hexagonal HfWN2 [P-6m2, No. 187] was studied in DFT (LDA), where its DOS within ~0.2 eV of EF equals 0.181 states/eV per atom, its Fermi-surface average of vF equals 2.850 10⁵ m/s, its modulus of rigidity (Hill average) equals 217.5 GPa, its Hill-averaged Young's modulus equals 537.5 GPa, its C11 equals 626.1 GPa and its C12 equals 203.7 GPa.
A sheet of InGaSe2 [P63mc] (2 layers) was studied in PET-OMat-S+D3(BJ) (machine-learned potential), where its cleaving energy equals 0.31 J m⁻².
The (0001) face of rhombohedral InGaO3 [R-3, No. 148] (thickness t = 4.7 Å) was studied in HSE06@PBE, where its calculated band gap Eg equals 2.98 eV. Measurements on bulk InGaO3 (β-Ga2O3 type, C2/m) find a band gap of 3.3 eV (approximate).
Within DFT-PBEsol, the (001) face of cubic Fe [Fm-3m, No. 225] (thickness t = 11.9 Å) (remark: doubtful) is found to have a surface energy γ of 3.81 J m⁻². As measured, Fe (phase not stated) has a mean surface energy of 1.915 J/m² (at high temperature, zero creep).
Ge substituting for Ga in calcite-type GaBO3 [R-3c] (1 in 8) was studied in DFT-HSE06, where its calculated widest DOS gap near the Fermi level EF equals 3.425 eV, its calculated HOMO-LUMO energy gap ΔEHL equals 1.336 eV, its net spin magnetisation per cell equals 1 Bohr magnetons and its maximum site-projected spin moment equals 0.268 Bohr magnetons.
The (11-20) face of trigonal AuAlTe2 [P3m1, No. 156] (thickness t = 8.8 Å) was studied in DFT-r2SCAN (remark: doubtful: it includes the strain energy of another functional's geometry), where its surface energy γ equals -0.09 J m⁻².
Within DFT-r2SCAN, orthorhombic PdNiSi2 [Pmm2, No. 25] is found to have a mean atomic volume of 12.8 A^3/atom.
Within PET-OMat-S (machine-learned potential), the (11-20) surface of AgCrSeTe [R3m] (4.3 Å film) is found to have a surface energy γ of 0.23 J m⁻².
Within DFT (LDA), a (10-10) film of CdO (about 12 Å thick, with Ni for the outermost Cd) is found to have a WF of 5.61 eV.
The neutral molybdenum vacancy (Vac_Mo) (site 2 of 2) in orthorhombic Mo2VReS8 [Pmm2, No. 25] (supercell of 24 atoms) was studied in optB88-vdW (remark: doubtful), where its DOS within ~0.4 eV of EF equals 0.454 states/eV per atom.
Within r2SCAN+D3(BJ), a sheet of SnGeTe3Se (remark: doubtful: it includes the strain energy of another functional's geometry) is found to have an enthalpy of formation of 0.03 eV atom⁻¹.
Within PBE0@PBE, the (11-20) face of trigonal Zn3SSeTe [P3m1, No. 156] (thickness t = 6.1 Å) is found to have a valence band maximum below the vacuum level of 6.62 eV.